Relaxed structures from a DFT study of cyclo[CH(SiCl3)CHCHCHCH] adsorbed on Si-terminated HfSi(210) (axes b < c < a)

They can include metastable forms and reference structures, such as a clean host or a free molecule. Learned potentials proposed many of the starting structures, and made any amorphous part.

A slab (C5Cl3H5Hf24Si25), relaxed in rev-vdW-DF2 with the first 20 atoms held:
62
Lattice="11.48 0 0 -4.7718 9.3161 0 0 0 25" pbc="T T F"
Si 0.788 1.233 6
Si 4.815 4.577 6
Si -1.598 5.891 6
Si 2.429 9.235 6
Hf 9.566 1.217 6.156
Hf 3.223 2.393 6.156
Hf 7.18 5.875 6.156
Hf 0.837 7.051 6.156
Hf 6.514 2.595 6.669
Hf 0.172 3.771 6.669
Hf 4.129 7.253 6.669
Hf -2.214 8.428 6.669
Si 4.923 0.411 6.825
Si 8.95 3.754 6.825
Si 2.537 5.069 6.825
Si 6.564 8.412 6.825
Si 2.329 3.303 8.543
Si 7.395 4.618 8.543
Si -0.057 7.961 8.543
Si 5.009 9.276 8.543
Hf 0.735 1.113 8.755
Hf 4.686 4.623 8.753
Hf -1.649 5.77 8.759
Hf 2.304 9.269 8.764
Hf 4.026 1.338 9.222
Hf 1.645 6.003 9.245
Hf 6.792 7.146 9.242
Hf 9.174 2.486 9.252
Si 0.073 3.764 9.347
Si -2.31 8.42 9.345
Si 6.448 2.527 9.371
Si 4.066 7.187 9.402
Hf 2.229 3.342 11.168
Hf 7.341 4.555 11.197
Hf -0.144 8.006 11.18
Hf 4.975 9.206 11.194
Si -0.152 2.09 11.344
Si 4.934 3.319 11.266
Si -2.533 6.75 11.352
Si 2.564 7.988 11.387
Hf 1.585 0.103 11.614
Hf -0.8 4.757 11.622
Hf 6.738 1.258 11.691
Hf 4.374 5.884 11.753
Si 3.968 1.214 12.026
Si 9.045 2.565 12.044
Si 6.671 7.25 12.021
Si 1.587 5.856 12.062
H 7.304 4.29 13.665
H 4.505 3.73 13.899
C 5.102 4.623 14.078
C 6.558 4.577 14.461
C 4.587 5.843 14.507
Cl 6.517 1.342 14.625
H 3.525 6.089 14.564
C 6.82 5.923 15.049
C 5.66 6.638 15.067
H 7.807 6.267 15.354
H 5.55 7.663 15.419
Si 6.9 3.15 15.636
Cl 8.872 3.145 16.179
Cl 5.705 3.142 17.29

A slab (C5Cl3H5Hf24Si25), relaxed in rev-vdW-DF2 with the first 20 atoms held:
62
Lattice="11.48 0 0 -4.7718 9.3161 0 0 0 25" pbc="T T F"
Si 0.788 1.233 6
Si 4.815 4.577 6
Si -1.598 5.891 6
Si 2.429 9.235 6
Hf 9.566 1.217 6.156
Hf 3.223 2.393 6.156
Hf 7.18 5.875 6.156
Hf 0.837 7.051 6.156
Hf 6.514 2.595 6.669
Hf 0.172 3.771 6.669
Hf 4.129 7.253 6.669
Hf -2.214 8.428 6.669
Si 4.923 0.411 6.825
Si 8.95 3.754 6.825
Si 2.537 5.069 6.825
Si 6.564 8.412 6.825
Si 2.329 3.303 8.543
Si 7.395 4.618 8.543
Si -0.057 7.961 8.543
Si 5.009 9.276 8.543
Hf 4.688 4.607 8.748
Hf 0.738 1.112 8.774
Hf -1.64 5.761 8.762
Hf 2.302 9.267 8.75
Hf 4.028 1.336 9.245
Hf 1.646 5.997 9.233
Hf 6.792 7.144 9.231
Si 6.455 2.519 9.35
Hf 9.185 2.483 9.252
Si 4.069 7.182 9.349
Si 0.08 3.761 9.396
Si -2.31 8.415 9.367
Hf 2.25 3.319 11.191
Hf 7.371 4.517 11.174
Hf -0.14 7.959 11.187
Hf 4.997 9.181 11.187
Si 4.959 3.313 11.347
Si -2.544 6.724 11.271
Si 2.579 7.973 11.349
Si -0.14 2.072 11.388
Hf 6.749 1.233 11.617
Hf 4.364 5.888 11.608
Hf 1.605 0.077 11.696
Hf -0.795 4.77 11.758
Si 4.014 1.186 12.043
Si 1.653 5.84 12.021
Si 6.658 7.171 12.028
Si 9.035 2.526 12.061
H -0.39 8.059 13.688
H -2.484 6.123 13.908
C -1.413 6.088 14.098
C -0.721 4.956 14.515
C -0.603 7.296 14.488
H -1.137 3.948 14.56
Cl -3.24 9.176 14.628
C 0.549 5.362 15.084
C 0.641 6.721 15.082
H 1.318 4.673 15.432
H 1.493 7.321 15.395
Si -1.564 8.414 15.652
Cl 4.363 0.693 16.205
Cl -2.292 7.456 17.299

A slab (C5Cl3H5Hf24Si25), relaxed in rev-vdW-DF2 with the first 20 atoms held:
62
Lattice="11.48 0 0 -4.7718 9.3161 0 0 0 25" pbc="T T F"
Si 0.788 1.233 6
Si 4.815 4.577 6
Si -1.598 5.891 6
Si 2.429 9.235 6
Hf 9.566 1.217 6.156
Hf 3.223 2.393 6.156
Hf 7.18 5.875 6.156
Hf 0.837 7.051 6.156
Hf 6.514 2.595 6.669
Hf 0.172 3.771 6.669
Hf 4.129 7.253 6.669
Hf -2.214 8.428 6.669
Si 4.923 0.411 6.825
Si 8.95 3.754 6.825
Si 2.537 5.069 6.825
Si 6.564 8.412 6.825
Si 2.329 3.303 8.543
Si 7.395 4.618 8.543
Si -0.057 7.961 8.543
Si 5.009 9.276 8.543
Hf 4.693 4.633 8.733
Hf 0.73 1.127 8.75
Hf -1.657 5.776 8.761
Hf 2.306 9.254 8.762
Hf 4.024 1.328 9.192
Hf 9.185 2.486 9.248
Hf 1.648 6.006 9.232
Hf 6.788 7.137 9.233
Si 0.068 3.776 9.346
Si -2.324 8.423 9.332
Si 6.471 2.51 9.356
Si 4.082 7.185 9.464
Si 4.931 3.24 11.092
Hf 2.249 3.371 11.203
Hf -0.146 8.005 11.162
Hf 4.961 9.275 11.183
Hf 7.303 4.566 11.271
Si -0.143 2.127 11.364
Si -2.547 6.771 11.376
Si 2.584 7.999 11.386
Hf 1.59 0.133 11.589
Hf -0.802 4.78 11.613
Hf 6.731 1.248 11.731
Hf 4.436 5.777 11.928
Si 6.661 7.375 11.928
Si 3.977 1.187 11.984
Si 9.037 2.598 12.04
Si 1.547 5.925 12.015
H 5.271 2.851 13.331
C 6.062 4.876 13.652
H 7.158 4.838 13.803
C 3.838 4.325 14.015
C 5.199 3.689 14.065
H 2.92 3.774 14.225
C 5.355 6.059 14.175
C 4.004 5.709 14.356
H 5.815 6.988 14.499
Cl 6.883 1.091 14.587
H 3.217 6.374 14.707
Si 5.737 2.648 15.539
Cl 4.193 1.705 16.51
Cl 7.005 3.506 16.904

A slab (C5Cl3H5Hf24Si25), relaxed in rev-vdW-DF2 with the first 20 atoms held:
62
Lattice="11.48 0 0 -4.7718 9.3161 0 0 0 25" pbc="T T F"
Si 0.788 1.233 6
Si 4.815 4.577 6
Si -1.598 5.891 6
Si 2.429 9.235 6
Hf 9.566 1.217 6.156
Hf 3.223 2.393 6.156
Hf 7.18 5.875 6.156
Hf 0.837 7.051 6.156
Hf 6.514 2.595 6.669
Hf 0.172 3.771 6.669
Hf 4.129 7.253 6.669
Hf -2.214 8.428 6.669
Si 4.923 0.411 6.825
Si 8.95 3.754 6.825
Si 2.537 5.069 6.825
Si 6.564 8.412 6.825
Si 2.329 3.303 8.543
Si 7.395 4.618 8.543
Si -0.057 7.961 8.543
Si 5.009 9.276 8.543
Hf 0.738 1.113 8.757
Hf 4.689 4.611 8.765
Hf -1.65 5.772 8.758
Hf 2.299 9.281 8.755
Hf 4.032 1.349 9.238
Hf 9.175 2.486 9.249
Hf 1.643 6 9.222
Hf 6.789 7.142 9.249
Si 0.076 3.763 9.346
Si -2.311 8.422 9.346
Si 6.452 2.529 9.405
Si 4.065 7.185 9.377
Hf 2.242 3.342 11.177
Hf 7.362 4.546 11.194
Hf -0.156 8.003 11.167
Hf 4.979 9.205 11.177
Si -0.146 2.089 11.346
Si 2.552 7.996 11.283
Si 4.949 3.336 11.383
Si -2.537 6.745 11.351
Hf 1.589 0.099 11.621
Hf -0.802 4.757 11.615
Hf 4.345 5.923 11.706
Hf 6.747 1.228 11.77
Si 3.971 1.204 12.047
Si 9.056 2.578 12.039
Si 1.585 5.86 12.012
Si 6.662 7.229 12.045
H 1.549 7.575 13.844
H 8.48 0.077 14.057
C 7.415 0.113 14.274
H 7.071 2.277 14.494
C 6.688 1.257 14.56
Cl 4.396 6.277 14.628
C 1.832 8.244 14.706
C 5.424 0.876 15.168
C 0.596 8.841 15.297
H 4.642 1.579 15.45
Si 2.766 7.013 15.747
H -0.247 8.253 15.655
Cl 1.56 5.427 16.209
Cl 3.575 7.803 17.448

A slab (C5Cl3H5Hf24Si25), relaxed in rev-vdW-DF2 with the first 20 atoms held:
62
Lattice="11.48 0 0 -4.7718 9.3161 0 0 0 25" pbc="T T F"
Si 0.788 1.233 6
Si 4.815 4.577 6
Si -1.598 5.891 6
Si 2.429 9.235 6
Hf 9.566 1.217 6.156
Hf 3.223 2.393 6.156
Hf 7.18 5.875 6.156
Hf 0.837 7.051 6.156
Hf 6.514 2.595 6.669
Hf 0.172 3.771 6.669
Hf 4.129 7.253 6.669
Hf -2.214 8.428 6.669
Si 4.923 0.411 6.825
Si 8.95 3.754 6.825
Si 2.537 5.069 6.825
Si 6.564 8.412 6.825
Si 2.329 3.303 8.543
Si 7.395 4.618 8.543
Si -0.057 7.961 8.543
Si 5.009 9.276 8.543
Hf 4.692 4.625 8.739
Hf 0.735 1.124 8.763
Hf -1.653 5.767 8.766
Hf 2.306 9.265 8.759
Hf 4.032 1.339 9.227
Hf 9.187 2.486 9.243
Hf 1.647 5.995 9.248
Hf 6.791 7.138 9.22
Si 6.459 2.529 9.339
Si -2.312 8.428 9.34
Si 0.071 3.773 9.384
Si 4.071 7.18 9.414
Hf 2.238 3.345 11.178
Si 4.933 3.277 11.209
Hf 7.336 4.54 11.245
Hf -0.121 7.998 11.179
Hf 4.96 9.233 11.184
Si -2.519 6.752 11.331
Si -0.148 2.101 11.368
Si 2.593 7.958 11.38
Hf 1.627 0.136 11.604
Hf 6.754 1.229 11.594
Hf -0.8 4.767 11.74
Hf 4.469 5.863 11.823
Si 6.681 7.375 11.895
Si 9.03 2.535 12.035
Si 4.022 1.202 12.065
Si 1.634 5.852 12.076
H 6.803 4.061 13.317
C 6.377 5.089 13.528
H 4.387 4.178 13.999
C 5.014 5.074 14.044
H 7.843 6.716 14.041
Cl -1.11 5.008 14.529
C 7.191 5.954 14.515
C 4.931 6.031 15.132
C 6.146 6.57 15.405
Si 8.463 4.948 15.491
H 4.002 6.288 15.641
Cl 7.951 2.987 15.773
H 6.365 7.35 16.131
Cl -2.615 5.815 17.305
